A neutral nitrogen vacancy (next to 1 In and 3 Sc) in ScInN2 in P3m1, No. 156 (-1% biaxial (0001) strain, 36-atom supercell, elemental reference states) was studied in revPBE (remark: doubtful: it includes the strain energy of another functional's geometry), where its formation energy E_f equals 3.1 eV. Within MACE-MPA-0 (machine-learned potential), a neutral S-on-Se antisite (site 3 of 5) in Cd6SSe5 in P3m1 (36-atom cell, from the pure elements) is found to have a formation energy E_f of 0.0 eV. Within DFT-LDA, a neutral arsenic antisite on the phosphorus site (site 1 of 4) in GaIn4P4As in Cm, No. 8 (vs. pure elements, 30 atoms/cell) (remark: doubtful: it includes the strain energy of another functional's geometry) is found to have a formation energy E_f of -0.1 eV. Within PET-OMat-S (machine-learned potential), a neutral interstitial copper atom in Ge3Si in P3m1, No. 156 (36-atom supercell, Ge-rich conditions) is found to have a formation energy E_f of 1.3 eV. A neutral Sb-on-Ga antisite (site 1 of 2) in InGa3Sb4 in P-4m2 (32-atom cell, from the pure elements) was studied in DFT (r2SCAN), where its formation energy E_f equals 1.9 eV. Within DFT (PBE), a neutral sulfur vacancy (site 2 of 3) in Hf2S3Se in P3m1, No. 156 (vs. pure elements, 24 atoms/cell) (remark: doubtful: it includes the strain energy of another functional's geometry) is found to have a formation energy E_f of 3.9 eV. A neutral interstitial hydrogen atom in wurtzite BN (36-atom supercell, B-rich conditions) was studied in WC (remark: doubtful: it includes the strain energy of another functional's geometry), where its formation energy E_f equals 5.3 eV. Within DFT-LDA, a neutral carbon vacancy in Sn3SiC4 in P-43m, No. 215 (vs. pure elements, 32 atoms/cell) is found to have a formation energy E_f of 1.6 eV.